D022 vanadium trialuminide, +4.5% uniaxial deformation along [110]; LDA; average Fermi velocity: 2.086 10⁵ m/s; strain energy E_s: 24.41 meV/atom; longitudinal stress in uniaxial tension (+) or compression (−): 11.74 GPa
TaVC2 [P-6m2, hexagonal], cell parameters taken from TaNbC2; GGA-PBEsol; average Fermi velocity: 2.642 10⁵ m/s; spin polarization ratio near the Fermi energy: 3.27 %; largest atomic spin magnetic moment: 0.535 Bohr magnetons; directionally averaged bare plasma frequency: 4.125 eV; intraband plasma frequency ω_p (E ∥ ab): 4.558 eV; unscreened plasma frequency along c: 3.080 eV
AuCu3-type YSn3 [Pm-3m, cubic]; r²SCAN; average Fermi velocity: 7.651 10⁵ m/s
B2 PdCu [Pm-3m, cubic], under biaxial strain of +2.4% in the (001) plane; GGA-PBEsol; average Fermi velocity: 3.558 10⁵ m/s; directionally averaged bare plasma frequency: 5.850 eV; intraband plasma frequency ω_p (E ∥ ab): 5.704 eV; unscreened plasma frequency along c: 6.130 eV; ρ_0λ averaged over transport directions: 8.735 10⁻¹⁶ Ω m²; product of resistivity and electron mean free path in the ab plane: 9.093 10⁻¹⁶ Ω m²
nickel trialuminide (NiAl3) [P-6m2, hexagonal]; GGA-PBEsol (remark: doubtful); average Fermi velocity: 6.007 10⁵ m/s
Ru3Ag [P4/mmm, tetragonal]; GGA-PBEsol (remark: doubtful); average Fermi velocity: 3.718 10⁵ m/s
TaMo [Pm-3m, cubic]; AM05 (remark: doubtful); average Fermi velocity: 8.029 10⁵ m/s
MoRu2Al [Fm-3m, cubic]; r²SCAN; average Fermi velocity: 2.357 10⁵ m/s
RuNi [P4/mmm, tetragonal]; GGA-PBEsol (remark: doubtful); average Fermi velocity: 3.638 10⁵ m/s
RuCu2Al [F-43m, cubic]; AM05; average Fermi velocity: 5.054 10⁵ m/s
rock-salt LaSb [Fm-3m], -3% biaxial strain in the (001) plane; GGA-PBEsol; average Fermi velocity: 4.884 10⁵ m/s; directionally averaged bare plasma frequency: 1.817 eV; intraband plasma frequency ω_p (E ∥ ab): 1.845 eV; unscreened plasma frequency along c: 1.760 eV; ρ_0λ averaged over transport directions: 79.36 10⁻¹⁶ Ω m²; product of resistivity and electron mean free path in the ab plane: 77.66 10⁻¹⁶ Ω m²
ordered Hf0.5Zr0.5N [P-6m2, hexagonal]; WC (remark: doubtful); average Fermi velocity: 4.771 10⁵ m/s
barium monogermanide (BaGe) [Cmcm, orthorhombic]; PW91 (remark: doubtful); average Fermi velocity: 3.136 10⁵ m/s
NiPtCu2 [I4/mmm, tetragonal]; GGA-PBEsol; average Fermi velocity: 3.157 10⁵ m/s; G_Hill: 61.64 GPa; VRH Young's modulus: 168.6 GPa; second-order elastic constant C11: 257.4 GPa; second-order elastic constant C12: 197.9 GPa; second-order elastic constant C13: 187.0 GPa
hcp Cd [P63/mmc], +1.5% biaxial strain in the (10-10) plane; RPBE+D3; average Fermi velocity: 11.68 10⁵ m/s; half-trace of the in-plane stress tensor (compression negative): 1.086 GPa
Au2BiSn [P-6m2, hexagonal]; MS2 (remark: doubtful); average Fermi velocity: 7.914 10⁵ m/s